Simulation summary

TiSnO4, (010) film, about 10 Å thick ({110} on the underlying tetragonal axes), with S for the outermost O by PBE => electronic density of states near the Fermi level (within about 0.2 eV) 0.126 states/eV per atom
Fe2Si(10-10) surface (space group P-3m1), 6.8 Å film by PBE => electronic density of states near the Fermi level (within about 0.2 eV) 0.804 states/eV per atom, spin polarization near EF -21.09 %, largest atomic spin magnetic moment 2.337 μ_B